{"formula": "gaseous GeCl3(dmae)", "case": "name: trichloro(2-dimethylaminoethoxy)germane", "xc": "G0W0@ωB97X-D3(BJ)//ωB97X-D3(BJ)", "remark": "not checked against measurements", "binding energy of the occupied level numbered 18 from the HOMO, degenerate sets counted once [eV]": 20.3, "binding energy of the occupied level numbered 19 from the HOMO, degenerate sets counted once [eV]": 22.2, "binding energy of the occupied level numbered 20 from the HOMO, degenerate sets counted once [eV]": 23.9, "binding energy of the occupied level numbered 21 from the HOMO, degenerate sets counted once [eV]": 24.2, "binding energy of the occupied level numbered 22 from the HOMO, degenerate sets counted once [eV]": 24.4, "binding energy of the occupied level numbered 23 from the HOMO, degenerate sets counted once [eV]": 24.7}